a free-standing (-111) film of 6 cation layers cut from monoclinic (P21/c) Hf0.5Zr0.5O2 (Hf and Zr in alternate planes, bare, doped with 1 Ge for Hf per 44 Å² cell, dopants in the second cation layer) was studied in r²SCAN+rVV10 (remark: not checked against measurements), where its solution energy (rutile GeO2 consumed, monoclinic HfO2 formed) equals 1.130 eV per Ge and its doping-induced change in the vacuum level difference (dopant-side surface minus opposite surface) equals -0.09 eV.